Computed values

formula & space group & system & theory & work function [eV] \\
\hline
orthorhombic Mg2Ag5Sn & Pbam & (010) facet & r2SCAN meta-GGA & 4.26 \\
cubic molybdenum antimonide & Im-3m & (100) facet & r2SCAN meta-GGA & 4.73 \\
Fe7Al12 & P-1 & (100) surface & r2SCAN meta-GGA & 4.17 \\
orthorhombic Pr2Co2Al & Immm & (013) facet & r2SCAN meta-GGA & 3.30 \\
tetragonal ScHf4TaGe4 & P4/m & (210) facet & DFT (PBEsol) & 3.94 \\
tetragonal LaPt2Al2 & P4/nmm & (201) facet & r2SCAN meta-GGA & 3.64 \\
hexagonal BiInO2 & P6_3/mmc & (10-11) facet & r2SCAN meta-GGA & 4.51 \\
tetragonal ZrAu & P4/mmm & (211) facet & r²SCAN+rVV10 & 3.91 \\
Mo2RuB2 & Pnnm & (110) surface & r2SCAN meta-GGA & 4.15 \\
orthorhombic CeMoN2 & Pnma & (011) facet & r2SCAN meta-GGA & 1.78 \\
monoclinic Y2Zr2N3 & C2/m & (101) facet & DFT (PBEsol) & 2.55 \\
tetragonal La2ScSi2 & P4/mbm & (211) facet & r²SCAN+rVV10 & 3.17 \\